| crystal | system | theory | remark | O 1s BE shift (initial state only) vs. mean O BE of the defect-free film [eV] | initial-state chemical shift of the O 1s XPS binding energy from the same atom's defect-free value [eV] |
|---|---|---|---|---|---|
| non-crystalline InGaZnO$_4$ | O atom (bonded to 3 Zn; to 1 In and 3 Zn without the defect; 2.10 Å from the defect) at interstitial H (charge +1; as a hydroxyl; nearest metals Zn at 2.4 Å, In at 2.7 Å, In at 2.9 Å, Zn at 2.9 Å and In at 2.9 Å) | r²SCAN | not checked against measurements; a learned potential made the glass; includes a lasting rearrangement of the glass; without the cell's charged background, about 0.2 eV higher per unit of positive charge; with the core hole its sign may differ | -0.18 | -0.46 |